DFT results

[DFT (r2SCAN)] ErRh3Si2 (Cccm) (remark: 4f moments left out): magnetic moment = 0.00 Bohr magnetons per atom
[hybrid DFT (HSE06)] Ba3Mo2O9 (R-3c): theoretical electronic band gap = 4.22 eV
[DFT (r2SCAN)] Zr2BN (Cmcm): D_calc = 6.68 g/cm³, decomposition energy ΔEd (compound minus competing phases) = 45 meV/atom, cohesive energy per atom = 6.96 eV atom⁻¹, density of states at the Fermi energy = 0.30 per eV per atom
[r2SCAN+rVV10] Ga2AlTe3 (C2/m): D_calc = 4.91 g/cm³, decomposition energy ΔEd (compound minus competing phases) = 0 meV/atom, cohesive energy per atom = 3.30 eV atom⁻¹
[DFT (r2SCAN)] Na2BaMg(PO4)2 (P-3): formation enthalpy = -2.81 eV atom⁻¹
[r2SCAN+D4] Li2Ag15GaBr18 (P31m), spin-restricted: theoretical direct band gap = 1.22 eV
[DFT (r2SCAN)] ScV2C2 (R-3m): V/N = 11.5 Å3/atom
[DFT (r2SCAN)] AlTi15O32 (Cmmm): magnetic moment = 0.00 Bohr magnetons per atom